Computed values

Formula & Space group & Theory & Mean bond length at the Y site for 4-fold coordination [Å] \\
\hline
ordered Sc0.5Ga0.5YN2 & Pm & r2SCAN meta-GGA & 2.230 \\